DFT (r2SCAN) predicts that a Ga atom (bonded to 4 O; 2.79 Å from the defect) at interstitial H (charge -1; as a hydroxyl; nearest metals Zn at 2.4 Å, Zn at 2.5 Å, Zn at 2.6 Å, In at 2.6 Å and Ga at 2.8 Å) in InGaZnO4 in the amorphous state (remark: not checked against measurements; a learned potential made the glass; it may ionize in a larger cell; metals trap two of the electrons, and in HSE06 such forms are almost never as stable as charge +1; without the cell's charged background, about 0.2 eV higher per unit of positive charge; with the core hole its sign may differ) has an initial-state gallium 1s core-electron binding energy minus its mean value in the film without defects of -0.10 eV and a Ga 1s binding energy shift in the initial-state approximation, relative to the same atom without the defect of 0.01 eV.
r2SCAN + Boltzmann transport with a constant mean free path gives Sc3Ni2Si3 (Cmcm) (r2SCAN structure, axes a < b < c) (remark: this method missed its lab check) a Hall carrier density at 295 K from the absolute value of the average Hall coefficient of 1.83 ×10²² cm⁻³ and a Hall mobility at 295 K divided by the mean free path in nm of 1.23 cm²/(V s).
B2GP-PLYP-D3(BJ)//ωB97X-D3(BJ) predicts that the gas-phase dissociative ionization e⁻ + ZrCl2(NMe2) → ZrCl(NMe2) + Cl⁺ + 2 e⁻ (remark: not checked against measurements; a ground state's spin is unsure) has a thermochemical onset at 0 K of 18.38 eV.
ωB97M-V//ωB97X-D3(BJ) gives the gas-phase dissociation ZrPhCl3⁻ → ZrCl3 + Ph⁻ (remark: not checked against measurements) a D(0 K) of 3.77 eV.
ωB97M-V/SMD//B3LYP-D4 with 12 explicit outer waters gives the aqueous equilibrium [Ni(H2O)6]²⁺ + SO3²⁻ ⇌ [Ni(SO3)(H2O)5] + H2O (ligand, in any protonation state: sulfite) (remark: this method missed its lab check; the method's mean absolute error on like measurements is 1.8 log units) a log₁₀ K_bind (25 °C) of 7.0 and a standard molar Gibbs energy of reaction at 25 °C of -39.8 kJ/mol.
RPBE + transition-state theory with r2SCAN vibrations predicts that Zr4Al3 (P6/mmm, no. 191) (0.2 at.% excess Zr) (remark: the same calculation in r2SCAN missed its lab check on diffusion in compounds; leaves out a mechanism that could be faster; a lower path may exist) has an E_a of Al net-transport diffusivity (not tracer) at 300 °C, ∥ c of 5.78 eV, a base-10 logarithm of the net-transport diffusion coefficient of aluminum along [001], as distinct from its tracer value, in cm²/s at 100 °C of -74.0, a base-10 logarithm of the net-transport diffusion coefficient of aluminum along [001], as distinct from its tracer value, in cm²/s at 300 °C of -46.8 and a base-10 logarithm of the net-transport diffusion coefficient of aluminum along [001], as distinct from its tracer value, in cm²/s at 400 °C of -39.3.
hybrid DFT (HSE06) predicts that the symmetric (102)[010] tilt boundary of a rutile TiO2 bicrystal (remark: from thin grains and few k-points, so it can be tenths of an eV off; may depend on the cell's size) has a theoretical bandgap of 3.58 eV, a highest occupied level relative to the bulk valence band maximum of -0.09 eV and an E_LUL − E_CBM,bulk of 0.10 eV.
HSE06 on r2SCAN+rVV10 geometries predicts that tetragonal (P42/nmc) ZrO2 with Ti on 6.25% of the cation sites (clamped to the polar phase's (001) plane at 0% biaxial strain, in its own lowest orientation, one quasi-random Zr30Ti2O64 cell) (remark: not checked against measurements) has a theoretical band gap (counting any defect levels) of 5.2 eV.
hybrid DFT (HSE06) predicts that (Zn, Ge)-codoped w-AlN with Zn on 4.17% and Ge on 4.17% of cation sites (stress-free, one quasi-random Al44Zn2Ge2N48 cell, single domain) (remark: the same calculation in r2SCAN+rVV10 missed its lab check) has a piezoelectric strain coefficient d33 of 5.0 pm/V, a piezoelectric strain coefficient d31 of -2.1 pm/V, a piezoelectric strain coefficient d15 of -2.7 pm/V and a substrate-clamped piezoelectric response d33,f along c of 3.82 pm/V.
r2SCAN+rVV10 predicts that a free-standing (100) film of 6 cation layers cut from polar orthorhombic (Pca21) HfO2 (polar axis c, with 1 × (O replaced by 2 F) on each face per 25 Å² cell) (remark: not checked against measurements) has a relative polar displacement (film center/bulk, along P_bulk) of 95 %, a size of the in-plane polar shift between the cation and anion sublattices in the middle of the film of 0.272 Å and an absolute out-of-plane polar displacement of the cations with respect to the anions at mid-film of 0.000 Å.
LAK on r2SCAN geometries gives an O vacancy (charge +1; the missing O was bonded to 1 Ga and 3 Zn; nearest metals Zn at 1.4 Å, Zn at 2.1 Å, Zn at 2.2 Å, Ga at 2.3 Å and Zn at 3.4 Å) in non-crystalline Ga-Zn oxide of metal composition Ga:Zn = 1:5 (remark: not checked against measurements; a learned potential made the glass; this form is never the stable one in HSE06) a root-mean-square width of the entire electron spin resonance spectrum arising from indium, gallium and hydrogen hyperfine interactions of 2.9 mT, a standard deviation of the full EPR spectrum due to In, Ga and H hyperfine splittings excluding the largest-contributing nucleus of 2.2 mT and a spin delocalization (participation ratio, fraction of the ~150-atom cell) of 0.064.
binary-encounter-Bethe (BEB) theory on Hartree-Fock orbitals with an ωB97M-V threshold predicts that gaseous MgCl(NHtBu) (name: (tert-butylamido)chloromagnesium) (remark: not checked against measurements) has a total electron impact ionisation cross-section at 10 eV of 0.360 Å², a total electron impact ionisation cross-section at 12 eV of 0.787 Å², a total electron impact ionisation cross-section at 15 eV of 2.66 Å², a total electron impact ionisation cross-section at 20 eV of 6.85 Å², a total electron impact ionisation cross-section at 30 eV of 12.8 Å² and a total electron impact ionisation cross-section at 50 eV of 17.6 Å².